Computed values

Task: estimate the HSE06 on r²SCAN geometries result for an O atom (bonded to 4 In at 2.15 to 2.36 Å) in In-Ga-O in the amorphous phase (In:Ga at. ratio 2:1) (defect-free, quenched sample 4) (remark: such values missed their lab check; a learned potential made the glass).
Answer: ¹⁷O NMR quadrupolar coupling parameter C_Q 2.74 MHz

Task: estimate the HSE06 on r²SCAN geometries result for an O atom (bonded to 3 Ga and 1 Zn; 3.95 Å from the defect) at an O vacancy with one H 2.9 Å away (charge -1; as H on metal; the missing O was bonded to 3 Ga; the metals nearest to the vacant site are Ga at 1.6 Å, Ga at 1.6 Å, Ga at 2.1 Å, Ga at 3.4 Å and Ga at 3.4 Å) in Ga-Zn-O in the amorphous phase (Ga:Zn at. ratio 5:1) (remark: such values missed their lab check; a learned potential made the glass; metals trap two of the electrons).
Answer: ¹⁷O NMR quadrupolar coupling parameter C_Q 3.73 MHz

Task: estimate the HSE06 on r²SCAN geometries result for an O atom (bonded to 1 Ga and 2 Zn; 1.69 Å from the defect) at interstitial H (charge +1; as a hydroxyl; nearest metals Zn at 2.4 Å, Ga at 2.4 Å, Zn at 2.6 Å, In at 2.7 Å and Ga at 2.8 Å) in a-In–Ga–Zn–O with cation ratio In:Ga:Zn = 1:1:4 (remark: such values missed their lab check; a learned potential made the glass; includes a lasting rearrangement of the glass; the sign means little, as η is near 1).
Answer: ¹⁷O NMR quadrupolar coupling parameter C_Q -3.49 MHz

Q: What does HSE06 on r²SCAN geometries give for an O atom (bonded to 3 In and 1 Ga; 2.63 Å from the defect) at an O vacancy (charge 0; the missing O was bonded to 2 In, 1 Ga and 1 Zn; nearest metals Zn at 1.7 Å, Ga at 1.7 Å, In at 2.4 Å, In at 2.4 Å and Ga at 3.3 Å) in amorphous In-Ga-Zn oxide (In:Ga:Zn = 4:1:1) (remark: such values missed their lab check; a learned potential made the glass)?
A: The ¹⁷O NMR quadrupolar coupling parameter C_Q is 2.47 MHz.

Task: estimate the r2SCAN result for an O atom (bonded to 2 Ga and 1 Zn; 3.83 Å from the defect) at interstitial H (charge +1; as a hydroxyl; nearest metals Ga at 2.4 Å, Zn at 2.5 Å, Zn at 2.5 Å, Zn at 2.7 Å and Zn at 2.7 Å) in Ga-Zn-O in the amorphous phase (Ga:Zn at. ratio 1:2) (remark: such values missed their lab check; a learned potential made the glass; includes a lasting rearrangement of the glass).
Answer: ¹⁷O NMR quadrupolar coupling parameter C_Q 4.91 MHz and η (EFG) 0.52

Task: estimate the HSE06 on r²SCAN geometries result for an O atom (bonded to 4 In; 3.91 Å from the defect) at an O vacancy (charge +2; the missing O was bonded to 3 In and 1 Zn; nearest metals Zn at 2.1 Å, In at 2.4 Å, In at 2.5 Å, In at 2.6 Å and In at 3.1 Å) in amorphous In-Zn oxide (In:Zn = 5:1) (remark: such values missed their lab check; a learned potential made the glass; the sign means little, as η is near 1).
Answer: ¹⁷O NMR quadrupolar coupling parameter C_Q 1.23 MHz

Q: What does r2SCAN give for an O atom (bonded to 2 In and 1 Ga; 2.82 Å from the defect) at an O vacancy (charge 0; the missing O was bonded to 1 In and 3 Ga; nearest metals Ga at 1.6 Å, Ga at 1.7 Å, Ga at 2.3 Å, In at 2.7 Å and Ga at 3.2 Å) in In-Ga-O in the amorphous phase (In:Ga at. ratio 1:2) (remark: such values missed their lab check; a learned potential made the glass)?
A: The ¹⁷O NMR quadrupolar coupling parameter C_Q is 5.10 MHz and the η (EFG) is 0.11.

Task: estimate the r2SCAN result for an O atom (bonded to 3 Ga; 2.90 Å from the defect) at an O vacancy with one H 2.2 Å away (charge -1; as H on metal; the missing O was bonded to 3 Ga; the metals nearest to the vacant site are Ga at 1.5 Å, Ga at 1.6 Å, Ga at 2.2 Å, In at 3.2 Å and Ga at 3.4 Å) in In-Ga-O in the amorphous phase (In:Ga at. ratio 1:5) (remark: such values missed their lab check; a learned potential made the glass; metals trap two of the electrons, and in HSE06 such forms are almost never as stable as charge +1).
Answer: ¹⁷O NMR quadrupolar coupling parameter C_Q 6.05 MHz and η (EFG) 0.36

Q: What does HSE06 on r²SCAN geometries give for an O atom (bonded to 4 In at 2.16 to 2.23 Å) (the higher in coupling of 2 such) in amorphous In2O3 (defect-free, quenched sample 7) (remark: such values missed their lab check; a learned potential made the glass; the sign means little, as η is near 1)?
A: The ¹⁷O NMR quadrupolar coupling parameter C_Q is 1.83 MHz.

Task: estimate the r2SCAN result for an O atom (bonded to 1 Ga and 2 Zn; to 2 Ga and 2 Zn without the defect; 3.06 Å from the defect) at an O vacancy (charge +2; the missing O was bonded to 1 In, 2 Ga and 1 Zn; nearest metals In at 2.4 Å, Ga at 2.5 Å, Zn at 2.7 Å, Ga at 2.8 Å and Zn at 3.2 Å) in a-In–Ga–Zn–O with cation ratio In:Ga:Zn = 1:4:1 (remark: such values missed their lab check; a learned potential made the glass; includes a lasting rearrangement of the glass).
Answer: ¹⁷O NMR quadrupolar coupling parameter C_Q 3.58 MHz and η (EFG) 0.48

Task: estimate the HSE06 on r²SCAN geometries result for an O atom (bonded to 1 In and 3 Zn; 3.09 Å from the defect) at an O vacancy with one H 4.1 Å away (charge -1; as H on metal; the missing O was bonded to 1 In and 3 Zn; the metals nearest to the vacant site are In at 1.4 Å, Zn at 1.8 Å, Zn at 2.1 Å, Zn at 2.7 Å and Zn at 3.3 Å) in In-Zn-O in the amorphous phase (In:Zn at. ratio 1:3) (remark: such values missed their lab check; a learned potential made the glass; it may ionize in a larger cell; metals trap two of the electrons, and in HSE06 such forms are almost never as stable as charge +1).
Answer: ¹⁷O NMR quadrupolar coupling parameter C_Q -2.81 MHz

Task: estimate the HSE06 on r²SCAN geometries result for an O atom (bonded to 1 In and 2 Ga; 3.57 Å from the defect) at interstitial H (charge +1; as a hydroxyl; nearest metals Ga at 2.5 Å, In at 2.6 Å, In at 2.8 Å, In at 2.8 Å and In at 3.1 Å) in a-In–Ga–Zn–O with cation ratio In:Ga:Zn = 2:3:1 (remark: such values missed their lab check; a learned potential made the glass).
Answer: ¹⁷O NMR quadrupolar coupling parameter C_Q 6.19 MHz